DFT results

β-Si$_{3}$N$_{4}$, Ge at the Si position by DD-RSH-CAM => shortest Ge–N separation, defect charge -4 2.03 Å, off-center distance of the Ge dopant, charge state -4 1.96 Å